Computed values

LDA run on Ta2NbWO6 (space group R3) (remark: doubtful: it includes the strain energy of another functional's geometry) finished: ΔE_mix vs. R3 Nb3WO6 and R3 Ta3WO6 = -6.131 meV/atom